We ran ωB97X-D3(BJ) on the gas-phase insertion SiH(N(CH3)2)3 + SiH2 → CH3N(CH3)Si(N(CH3)2)(SiH3)N(CH3)CH3 and found that its reaction entropy at 298 K and 1 bar is -146.6 J/(mol K) and its zero-point contribution to the reaction enthalpy is 13.3 kJ/mol.
When the gas-phase formation of Sc(SiH<sub>3</sub>)Br<sub>2</sub> and SiH<sub>3</sub>Br from ScBr<sub>3</sub> and Si<sub>2</sub>H<sub>6</sub> by silylation is calculated with ωB97X-D3(BJ), the reaction entropy at 298 K and 1 bar is 23.6 J/(mol K) and the zero-point contribution to the reaction enthalpy is -1.5 kJ/mol.
We ran ωB97X-D3(BJ) on the gas-phase formation of Ga(C<sub>2</sub>H<sub>5</sub>)<sub>2</sub>(SiH<sub>3</sub>) and C<sub>2</sub>H<sub>6</sub> from Ga(C<sub>2</sub>H<sub>5</sub>)<sub>3</sub> and SiH<sub>4</sub> by silylation and found that its reaction entropy at 298 K and 1 bar is 21.3 J/(mol K) and its zero-point contribution to the reaction enthalpy is 8.9 kJ/mol.
When the gas-phase reaction Hf(N(CH3)2)3Cp + HOSiH2OSiH2OH → Hf(OSiH2OSiH2OH)(N(CH3)2)3 + CpH (second reactant: a molecular model of a pair of neighbouring silanols; surface modeled: silica) is calculated with ωB97X-D3(BJ) (remark: the new group bends back onto the metal, which a surface may not allow; a species has a lower, rearranged form), the reaction entropy at 298 K and 1 bar is -15.9 J/(mol K) and the zero-point contribution to the reaction enthalpy is -2.6 kJ/mol.